Calculations on YNiSi3 (Cmmm) (r2SCAN structure, axes a < c < b) with HSE06 + Boltzmann transport with a constant relaxation time (remark: the same calculation in r2SCAN missed its lab check on Hall coefficients for a constant mean free path; a component's sign depends on the scattering that is assumed; so anisotropic that a polycrystal's value can lie far from the mean) yield an ordinary low-field Hall coefficient R_H for B ∥ a at 295 K (negative for electrons) of 1.35 ×10⁻¹⁰ m³/C, an ordinary Hall coefficient for B ∥ b and ω_cτ ≪ 1 at 295 K (R_H < 0 for electrons) of 2.70 ×10⁻¹⁰ m³/C, a R_H (ordinary, B → 0, B ∥ c, T = 295 K, negative if electron-like) of -0.027 ×10⁻¹⁰ m³/C and a direction-averaged ordinary low-field Hall coefficient R_H at 295 K (negative for electrons) of 1.34 ×10⁻¹⁰ m³/C.
With r2SCAN + Boltzmann transport with a constant relaxation time, we obtain for TlMo3Te3 (P63/m) (r2SCAN structure) (remark: this method missed its lab check on Hall coefficients for a constant mean free path; without dispersion, so weakly bound layers or chains may lie too far apart; its Fermi surface is small, so slight doping could change this greatly; a component's sign depends on the scattering that is assumed; so anisotropic that a polycrystal's value can lie far from the mean; numerically unsure, as it hardly conducts in one direction) an ordinary low-field Hall coefficient R_H for B ∥ a at 295 K (negative for electrons) of 34.6 ×10⁻¹⁰ m³/C, a R_H (ordinary, B → 0, B ∥ c, T = 295 K, negative if electron-like) of -1340 ×10⁻¹⁰ m³/C and a direction-averaged ordinary low-field Hall coefficient R_H at 295 K (negative for electrons) of -423 ×10⁻¹⁰ m³/C.
Calculations on V8N (P42/mnm) (r2SCAN structure) with HSE06 + Boltzmann transport with a constant relaxation time (remark: the same calculation in r2SCAN missed its lab check on Hall coefficients for a constant mean free path; so anisotropic that a polycrystal's value can lie far from the mean) yield an ordinary low-field Hall coefficient R_H for B ∥ a at 295 K (negative for electrons) of 1.09 ×10⁻¹⁰ m³/C, a R_H (ordinary, B → 0, B ∥ c, T = 295 K, negative if electron-like) of 1.89 ×10⁻¹⁰ m³/C and a direction-averaged ordinary low-field Hall coefficient R_H at 295 K (negative for electrons) of 1.36 ×10⁻¹⁰ m³/C.
Calculations on zirconium monochloride (R-3m, no. 166) (r2SCAN structure) with r2SCAN + SOC + Boltzmann transport with a constant relaxation time (remark: the same calculation in r2SCAN missed its lab check on Hall coefficients for a constant mean free path; without dispersion, so weakly bound layers or chains may lie too far apart; the lattice has imaginary phonons at 295 K in one or more functionals; the mean Hall coefficient's sign depends on the scattering that is assumed; so anisotropic that a polycrystal's value can lie far from the mean; numerically unsure, as it hardly conducts in one direction) yield an ordinary low-field Hall coefficient R_H for B ∥ a at 295 K (negative for electrons) of -76.4 ×10⁻¹⁰ m³/C, a R_H (ordinary, B → 0, B ∥ c, T = 295 K, negative if electron-like) of 46.6 ×10⁻¹⁰ m³/C and a direction-averaged ordinary low-field Hall coefficient R_H at 295 K (negative for electrons) of -35.4 ×10⁻¹⁰ m³/C.
Calculations on Y2Au2In (P4/mbm) (r2SCAN structure) with r2SCAN + SOC + Boltzmann transport with a constant relaxation time (remark: the same calculation in r2SCAN missed its lab check on Hall coefficients for a constant mean free path; the mean Hall coefficient's sign depends on the scattering that is assumed; so anisotropic that a polycrystal's value can lie far from the mean) yield an ordinary low-field Hall coefficient R_H for B ∥ a at 295 K (negative for electrons) of -0.908 ×10⁻¹⁰ m³/C, a R_H (ordinary, B → 0, B ∥ c, T = 295 K, negative if electron-like) of -6.47 ×10⁻¹⁰ m³/C and a direction-averaged ordinary low-field Hall coefficient R_H at 295 K (negative for electrons) of -2.76 ×10⁻¹⁰ m³/C.
With HSE06 + Boltzmann transport with a constant mean free path, we obtain for YRuGa₃ (Pm-3m, no. 221) (r2SCAN structure) (remark: the same calculation in r2SCAN missed its lab check; the mean Hall coefficient's sign depends on the scattering that is assumed) a normal Hall coefficient at 295 K (low field, negative for n-type conduction) of 0.135 ×10⁻¹⁰ m³/C.
With PBEsol + Boltzmann transport with a constant mean free path, we obtain for HfIr₃B₄ (P6₃/m, no. 176) (r2SCAN structure) (remark: the same calculation in r2SCAN missed its lab check; so anisotropic that a polycrystal's value can lie far from the mean) an ordinary low-field Hall coefficient R_H for B ∥ a at 295 K (negative for electrons) of -6.75 ×10⁻¹⁰ m³/C, a R_H (ordinary, B → 0, B ∥ c, T = 295 K, negative if electron-like) of 1.89 ×10⁻¹⁰ m³/C and a direction-averaged ordinary low-field Hall coefficient R_H at 295 K (negative for electrons) of -3.87 ×10⁻¹⁰ m³/C.
Calculations on antiperovskite La₃InC (r2SCAN structure) with HSE06 + Boltzmann transport with a constant relaxation time (remark: the same calculation in r2SCAN missed its lab check on Hall coefficients for a constant mean free path) yield a normal Hall coefficient at 295 K (low field, negative for n-type conduction) of 16.7 ×10⁻¹⁰ m³/C.
Calculations on CaZn₂Ge₂ (I4/mmm, no. 139) (r2SCAN structure) with LAK + Boltzmann transport with a constant mean free path (remark: the same calculation in r2SCAN missed its lab check; a component's sign depends on the scattering that is assumed) yield an ordinary low-field Hall coefficient R_H for B ∥ a at 295 K (negative for electrons) of 1.53 ×10⁻¹⁰ m³/C, a R_H (ordinary, B → 0, B ∥ c, T = 295 K, negative if electron-like) of -0.416 ×10⁻¹⁰ m³/C and a direction-averaged ordinary low-field Hall coefficient R_H at 295 K (negative for electrons) of 0.883 ×10⁻¹⁰ m³/C.
With r2SCAN + SOC + Boltzmann transport with a constant relaxation time, we obtain for Lu₃Ni₇B₂ (P6₃/mmc, no. 194) (r2SCAN structure) (remark: the same calculation in r2SCAN missed its lab check on Hall coefficients for a constant mean free path) an ordinary low-field Hall coefficient R_H for B ∥ a at 295 K (negative for electrons) of -3.13 ×10⁻¹⁰ m³/C, a R_H (ordinary, B → 0, B ∥ c, T = 295 K, negative if electron-like) of -0.705 ×10⁻¹⁰ m³/C and a direction-averaged ordinary low-field Hall coefficient R_H at 295 K (negative for electrons) of -2.32 ×10⁻¹⁰ m³/C.
Calculations on Re₂N (P6₃/mmc, no. 194) (r2SCAN structure) with r2SCAN + Boltzmann transport with a constant mean free path (remark: this method missed its lab check) yield an ordinary low-field Hall coefficient R_H for B ∥ a at 295 K (negative for electrons) of -1.31 ×10⁻¹⁰ m³/C, a R_H (ordinary, B → 0, B ∥ c, T = 295 K, negative if electron-like) of -2.11 ×10⁻¹⁰ m³/C and a direction-averaged ordinary low-field Hall coefficient R_H at 295 K (negative for electrons) of -1.58 ×10⁻¹⁰ m³/C.
Calculations on L10 PdCd (r2SCAN structure) with r2SCAN + Boltzmann transport with a constant mean free path (remark: this method missed its lab check; the mean Hall coefficient's sign depends on the scattering that is assumed; the bands' parts of the mean Hall coefficient nearly cancel, so unequal scattering could change even its sign) yield an ordinary low-field Hall coefficient R_H for B ∥ a at 295 K (negative for electrons) of -0.440 ×10⁻¹⁰ m³/C, a R_H (ordinary, B → 0, B ∥ c, T = 295 K, negative if electron-like) of 0.817 ×10⁻¹⁰ m³/C and a direction-averaged ordinary low-field Hall coefficient R_H at 295 K (negative for electrons) of -0.021 ×10⁻¹⁰ m³/C.
With r2SCAN + SOC + Boltzmann transport with a constant relaxation time, we obtain for YMgGa (P-62m, no. 189) (r2SCAN structure) (remark: the same calculation in r2SCAN missed its lab check on Hall coefficients for a constant mean free path; the mean Hall coefficient's sign depends on the scattering that is assumed; so anisotropic that a polycrystal's value can lie far from the mean) an ordinary low-field Hall coefficient R_H for B ∥ a at 295 K (negative for electrons) of -34.4 ×10⁻¹⁰ m³/C, a R_H (ordinary, B → 0, B ∥ c, T = 295 K, negative if electron-like) of 228 ×10⁻¹⁰ m³/C and a direction-averaged ordinary low-field Hall coefficient R_H at 295 K (negative for electrons) of 53.0 ×10⁻¹⁰ m³/C.
With LAK + Boltzmann transport with a constant relaxation time, we obtain for La₃Ni₄Si₄ (Immm, no. 71) (r2SCAN structure, axes a < b < c) (remark: the same calculation in r2SCAN missed its lab check on Hall coefficients for a constant mean free path; a component's sign depends on the scattering that is assumed) an ordinary low-field Hall coefficient R_H for B ∥ a at 295 K (negative for electrons) of 2.12 ×10⁻¹⁰ m³/C, an ordinary Hall coefficient for B ∥ b and ω_cτ ≪ 1 at 295 K (R_H < 0 for electrons) of 4.58 ×10⁻¹⁰ m³/C, a R_H (ordinary, B → 0, B ∥ c, T = 295 K, negative if electron-like) of -1.21 ×10⁻¹⁰ m³/C and a direction-averaged ordinary low-field Hall coefficient R_H at 295 K (negative for electrons) of 1.83 ×10⁻¹⁰ m³/C.
With HSE06 + Boltzmann transport with a constant mean free path, we obtain for CaNiIn₂ (Cmcm, no. 63) (r2SCAN structure, axes a < c < b) (remark: the same calculation in r2SCAN missed its lab check; a component's sign depends on the scattering that is assumed) an ordinary low-field Hall coefficient R_H for B ∥ a at 295 K (negative for electrons) of -0.990 ×10⁻¹⁰ m³/C, an ordinary Hall coefficient for B ∥ b and ω_cτ ≪ 1 at 295 K (R_H < 0 for electrons) of 3.73 ×10⁻¹⁰ m³/C, a R_H (ordinary, B → 0, B ∥ c, T = 295 K, negative if electron-like) of -0.999 ×10⁻¹⁰ m³/C and a direction-averaged ordinary low-field Hall coefficient R_H at 295 K (negative for electrons) of 0.582 ×10⁻¹⁰ m³/C.
With r2SCAN + SOC + Boltzmann transport with a constant relaxation time, we obtain for cubic Laves phase ScIr₂ (r2SCAN structure) (remark: the same calculation in r2SCAN missed its lab check on Hall coefficients for a constant mean free path; the lattice has imaginary phonons at 295 K in one or more functionals; the mean Hall coefficient's sign depends on the scattering that is assumed) a normal Hall coefficient at 295 K (low field, negative for n-type conduction) of -15.1 ×10⁻¹⁰ m³/C.
Calculations on ZrCuSiAs (P4/nmm) (r2SCAN structure) with r2SCAN + Boltzmann transport with a constant mean free path (remark: this method missed its lab check; a component's sign depends on the scattering that is assumed; the bands' parts of the mean Hall coefficient nearly cancel, so unequal scattering could change even its sign; so anisotropic that a polycrystal's value can lie far from the mean) yield an ordinary low-field Hall coefficient R_H for B ∥ a at 295 K (negative for electrons) of -9.64 ×10⁻¹⁰ m³/C, a R_H (ordinary, B → 0, B ∥ c, T = 295 K, negative if electron-like) of -0.929 ×10⁻¹⁰ m³/C and a direction-averaged ordinary low-field Hall coefficient R_H at 295 K (negative for electrons) of -6.74 ×10⁻¹⁰ m³/C.
With HSE06 + Boltzmann transport with a constant mean free path, we obtain for Y₅Ir₂ (C2/c, no. 15) (r2SCAN structure, axes b < c < a) (remark: the same calculation in r2SCAN missed its lab check; a component's sign depends on the scattering that is assumed) a direction-averaged ordinary low-field Hall coefficient R_H at 295 K (negative for electrons) of -1.24 ×10⁻¹⁰ m³/C.
With r2SCAN + SOC + Boltzmann transport with a constant mean free path, we obtain for RhIn₃ (P4₂/mnm, no. 136) (r2SCAN structure) (remark: the same calculation in r2SCAN missed its lab check; a component's sign depends on the scattering that is assumed) an ordinary low-field Hall coefficient R_H for B ∥ a at 295 K (negative for electrons) of 4.66 ×10⁻¹⁰ m³/C, a R_H (ordinary, B → 0, B ∥ c, T = 295 K, negative if electron-like) of -19.3 ×10⁻¹⁰ m³/C and a direction-averaged ordinary low-field Hall coefficient R_H at 295 K (negative for electrons) of -3.35 ×10⁻¹⁰ m³/C.
Calculations on LaCo2B2 (I4/mmm) (r2SCAN structure) with PBEsol + Boltzmann transport with a constant mean free path (remark: the same calculation in r2SCAN missed its lab check) yield an ordinary low-field Hall coefficient R_H for B ∥ a at 295 K (negative for electrons) of 0.280 ×10⁻¹⁰ m³/C, a R_H (ordinary, B → 0, B ∥ c, T = 295 K, negative if electron-like) of 4.97 ×10⁻¹⁰ m³/C and a direction-averaged ordinary low-field Hall coefficient R_H at 295 K (negative for electrons) of 1.84 ×10⁻¹⁰ m³/C.
With r2SCAN + Boltzmann transport with a constant mean free path, we obtain for BaCuP (P6₃/mmc, no. 194) (r2SCAN structure) (remark: this method missed its lab check; the mean Hall coefficient's sign depends on the scattering that is assumed; the bands' parts of the mean Hall coefficient nearly cancel, so unequal scattering could change even its sign; so anisotropic that a polycrystal's value can lie far from the mean) an ordinary low-field Hall coefficient R_H for B ∥ a at 295 K (negative for electrons) of -45.8 ×10⁻¹⁰ m³/C, a R_H (ordinary, B → 0, B ∥ c, T = 295 K, negative if electron-like) of 31.1 ×10⁻¹⁰ m³/C and a direction-averaged ordinary low-field Hall coefficient R_H at 295 K (negative for electrons) of -20.1 ×10⁻¹⁰ m³/C.
With r2SCAN + SOC + Boltzmann transport with a constant relaxation time, we obtain for LuPtSi (Pnma, no. 62) (r2SCAN structure, axes b < a < c) (remark: the same calculation in r2SCAN missed its lab check on Hall coefficients for a constant mean free path; so anisotropic that a polycrystal's value can lie far from the mean) an ordinary low-field Hall coefficient R_H for B ∥ a at 295 K (negative for electrons) of 5.87 ×10⁻¹⁰ m³/C, an ordinary Hall coefficient for B ∥ b and ω_cτ ≪ 1 at 295 K (R_H < 0 for electrons) of -0.594 ×10⁻¹⁰ m³/C, a R_H (ordinary, B → 0, B ∥ c, T = 295 K, negative if electron-like) of 3.56 ×10⁻¹⁰ m³/C and a direction-averaged ordinary low-field Hall coefficient R_H at 295 K (negative for electrons) of 2.94 ×10⁻¹⁰ m³/C.
Calculations on LuNiGe (Pnma) (r2SCAN structure, axes b < a < c) with r2SCAN + Boltzmann transport with a constant mean free path (remark: this method missed its lab check; so anisotropic that a polycrystal's value can lie far from the mean) yield an ordinary low-field Hall coefficient R_H for B ∥ a at 295 K (negative for electrons) of 3.80 ×10⁻¹⁰ m³/C, an ordinary Hall coefficient for B ∥ b and ω_cτ ≪ 1 at 295 K (R_H < 0 for electrons) of 1.53 ×10⁻¹⁰ m³/C, a R_H (ordinary, B → 0, B ∥ c, T = 295 K, negative if electron-like) of 2.46 ×10⁻¹⁰ m³/C and a direction-averaged ordinary low-field Hall coefficient R_H at 295 K (negative for electrons) of 2.60 ×10⁻¹⁰ m³/C.
Calculations on Zr₃Ga₅ (Cmcm, no. 63) (r2SCAN structure, axes b < a < c) with r2SCAN + Boltzmann transport with a constant mean free path (remark: this method missed its lab check) yield an ordinary low-field Hall coefficient R_H for B ∥ a at 295 K (negative for electrons) of 8.95 ×10⁻¹⁰ m³/C, an ordinary Hall coefficient for B ∥ b and ω_cτ ≪ 1 at 295 K (R_H < 0 for electrons) of 5.28 ×10⁻¹⁰ m³/C, a R_H (ordinary, B → 0, B ∥ c, T = 295 K, negative if electron-like) of 4.39 ×10⁻¹⁰ m³/C and a direction-averaged ordinary low-field Hall coefficient R_H at 295 K (negative for electrons) of 6.20 ×10⁻¹⁰ m³/C.
With LAK + Boltzmann transport with a constant mean free path, we obtain for Co₂Al₉ (P2₁/c, no. 14) (r2SCAN structure, axes a < b < c) (remark: the same calculation in r2SCAN missed its lab check; so anisotropic that a polycrystal's value can lie far from the mean) a direction-averaged ordinary low-field Hall coefficient R_H at 295 K (negative for electrons) of 2.67 ×10⁻¹⁰ m³/C.
Calculations on ZrIr (Cmcm, no. 63) (r2SCAN structure, axes a < c < b) with PBEsol + Boltzmann transport with a constant mean free path (remark: the same calculation in r2SCAN missed its lab check; a component's sign depends on the scattering that is assumed; so anisotropic that a polycrystal's value can lie far from the mean) yield an ordinary low-field Hall coefficient R_H for B ∥ a at 295 K (negative for electrons) of 8.54 ×10⁻¹⁰ m³/C, an ordinary Hall coefficient for B ∥ b and ω_cτ ≪ 1 at 295 K (R_H < 0 for electrons) of 0.874 ×10⁻¹⁰ m³/C, a R_H (ordinary, B → 0, B ∥ c, T = 295 K, negative if electron-like) of 4.27 ×10⁻¹⁰ m³/C and a direction-averaged ordinary low-field Hall coefficient R_H at 295 K (negative for electrons) of 4.56 ×10⁻¹⁰ m³/C.
With r2SCAN + Boltzmann transport with a constant mean free path, we obtain for C15 YNi₂ (r2SCAN structure) (remark: this method missed its lab check; the mean Hall coefficient's sign depends on the scattering that is assumed; the bands' parts of the mean Hall coefficient nearly cancel, so unequal scattering could change even its sign) a normal Hall coefficient at 295 K (low field, negative for n-type conduction) of -1.54 ×10⁻¹⁰ m³/C.
With PBEsol + Boltzmann transport with a constant mean free path, we obtain for Rh₃P₂ (P-4m2, no. 115) (r2SCAN structure) (remark: the same calculation in r2SCAN missed its lab check; the lattice has imaginary phonons at 295 K in one or more functionals) an ordinary low-field Hall coefficient R_H for B ∥ a at 295 K (negative for electrons) of 1.18 ×10⁻¹⁰ m³/C, a R_H (ordinary, B → 0, B ∥ c, T = 295 K, negative if electron-like) of 0.080 ×10⁻¹⁰ m³/C and a direction-averaged ordinary low-field Hall coefficient R_H at 295 K (negative for electrons) of 0.812 ×10⁻¹⁰ m³/C.
Calculations on LiMgPdSn (F-43m, no. 216) (r2SCAN structure) with HSE06 + Boltzmann transport with a constant mean free path (remark: the same calculation in r2SCAN missed its lab check) yield a normal Hall coefficient at 295 K (low field, negative for n-type conduction) of 2.55 ×10⁻¹⁰ m³/C.
With LAK + Boltzmann transport with a constant mean free path, we obtain for NbOsTe4 (Pmn21) (r2SCAN structure, axes a < b < c) (remark: the same calculation in r2SCAN missed its lab check; without dispersion, so weakly bound layers or chains may lie too far apart; so anisotropic that a polycrystal's value can lie far from the mean) an ordinary low-field Hall coefficient R_H for B ∥ a at 295 K (negative for electrons) of 36.1 ×10⁻¹⁰ m³/C, an ordinary Hall coefficient for B ∥ b and ω_cτ ≪ 1 at 295 K (R_H < 0 for electrons) of 14.2 ×10⁻¹⁰ m³/C, a R_H (ordinary, B → 0, B ∥ c, T = 295 K, negative if electron-like) of 16.2 ×10⁻¹⁰ m³/C and a direction-averaged ordinary low-field Hall coefficient R_H at 295 K (negative for electrons) of 22.2 ×10⁻¹⁰ m³/C.
Calculations on zirconium tin carbide MAX phase (r2SCAN structure) with r2SCAN + Boltzmann transport with a constant relaxation time (remark: this method missed its lab check on Hall coefficients for a constant mean free path; a component's sign depends on the scattering that is assumed) yield an ordinary low-field Hall coefficient R_H for B ∥ a at 295 K (negative for electrons) of -4.08 ×10⁻¹⁰ m³/C, a R_H (ordinary, B → 0, B ∥ c, T = 295 K, negative if electron-like) of -1.07 ×10⁻¹⁰ m³/C and a direction-averaged ordinary low-field Hall coefficient R_H at 295 K (negative for electrons) of -3.08 ×10⁻¹⁰ m³/C.
With LAK + Boltzmann transport with a constant relaxation time, we obtain for NaGe₆As₆ (C2/m, no. 12) (r2SCAN structure, axes b < c < a) (remark: the same calculation in r2SCAN missed its lab check on Hall coefficients for a constant mean free path; a component's sign depends on the scattering that is assumed; so anisotropic that a polycrystal's value can lie far from the mean) a direction-averaged ordinary low-field Hall coefficient R_H at 295 K (negative for electrons) of -7.76 ×10⁻¹⁰ m³/C.